First-principles data

With r²SCAN+U, we obtain for VNiMg$_{30}$O$_{32}$ [P4/mmm] a conduction-band density-of-states effective mass of 14 m_0, a conduction band effective density of states N$_c$ at 300 K of 1.4e+21 per cm³, an energy separation to the next conduction band of the same spin of 0.00 eV, an energy separation to the opposite-spin conduction band minimum of 0.80 eV, an effective hole mass for density of states calculations of 28 m_0 and a valence-band effective DOS at 300 K of 3.7e+21 per cm³. With r²SCAN+rVV10, we obtain for Ag$_7$Te$_3$Se [Cm] a density of states at the Fermi level of 0.39 per eV per atom. With r²SCAN+rVV10, we obtain for TcK$_2$Br$_4$Cl$_2$ [C2/m] a magnetic moment of 0.00 μB per atom. With r2SCAN meta-GGA, we obtain for MgMnPdPt [I-4m2] a density of states at the Fermi level of 0.22 per eV per atom. Calculations on arsenopyrite-type CoSb$_2$ with r2SCAN meta-GGA yield an interband contribution to ε$_2$ at 3 eV of 31 and an interband contribution to ε$_2$ at 5 eV of 9.9. Calculations on UEu$_2$K$_4$Ge$_4$O$_{16}$ [P-1] with r2SCAN meta-GGA yield an absolute difference between majority- and minority-spin VBM energies of 0.49 eV and an opposite-spin conduction band edge above the CBM of 1.24 eV. With r2SCAN meta-GGA, we obtain for Zr3SiC [Cmcm] an elastic stiffness C44 of 104 GPa, an elastic stiffness C55 of 117 GPa and an elastic stiffness C66 of 128 GPa. Calculations on K2PtBr6 [C2/m] with r²SCAN + spin-orbit coupling yield a spin-splitting energy ΔE (VB) of 0.00 meV, a linear-in-k valence-band spin-splitting parameter of 0.00 eV Å, a SOC-induced conduction-band spin splitting of 0.00 meV and a CB spin-splitting coefficient α of 0.00 eV Å.